DFT results

O vacancy with added 2 H near the interface of HfO2/SiO2 on Si0.75Ge0.25(001) strained to Si, 0.1 Å into the amorphous SiO2 from interface 1, the upper (001) face of Si0.75Ge0.25 against SiO2 | r²SCAN (remark: one site in one model; not checked against measurements) | binding energy (positive if bound) relative to 2 separate atoms of interstitial H 6.6 Å into the Si0.75Ge0.25 (Fermi level at the VBM of Si0.75Ge0.25) 2.62 eV | binding energy (positive if bound) relative to 2 separate atoms of interstitial H 6.6 Å into the Si0.75Ge0.25 (Fermi level at mid-gap of Si0.75Ge0.25) 3.19 eV | binding energy (positive if bound) relative to 2 separate atoms of interstitial H 6.6 Å into the Si0.75Ge0.25 (Fermi level at the CBM of Si0.75Ge0.25) 2.66 eV